DFT results

| formula | symmetry | case | functional | result |
|---|---|---|---|---|
| trigonal WMo<sub>3</sub>Te<sub>2</sub>Se<sub>6</sub> | P3m1 | for T = 300 K | r2SCAN+rVV10 | κ<sub>ph</sub> 27 W/(m·K); isotopically pure lattice thermal conductivity 29 W/(m·K); lattice thermal conductivity including grain-boundary scattering (100 nm grains) 12 W/(m·K); phonon thermal diffusivity 16 mm²/s; volumetric heat capacity at constant volume 1.76 MJ/(m³ K); C<sub>v</sub>-weighted anharmonic phonon linewidth as % of frequency 0.33 |
| monoclinic K<sub>3</sub>CaHP<sub>2</sub>O<sub>8</sub> | C2/m | negative charge carriers (e⁻) | HSE06 with spin–orbit coupling | 300 K Seebeck coefficient when doped to 1e+18 carriers per cubic centimeter -407 μV/K; 300 K Seebeck coefficient when doped to 1e+19 carriers per cubic centimeter -216 μV/K; 300 K Seebeck coefficient when doped to 1e+20 carriers per cubic centimeter -70 μV/K |
| monoclinic Ba<sub>2</sub>GeO<sub>4</sub> | P2<sub>1</sub>/c | - | r2SCAN | static dielectric constant κ 16.6 |
| orthorhombic K<sub>2</sub>SiP<sub>2</sub> | Ibam | negative charge carriers (e⁻) | HSE06 with spin–orbit coupling | 300 K Seebeck coefficient when doped to 1e+18 carriers per cubic centimeter -521 μV/K; 300 K Seebeck coefficient when doped to 1e+19 carriers per cubic centimeter -324 μV/K; 300 K Seebeck coefficient when doped to 1e+20 carriers per cubic centimeter -145 μV/K; 300 K Seebeck coefficient when doped to 1e+21 carriers per cubic centimeter -44 μV/K |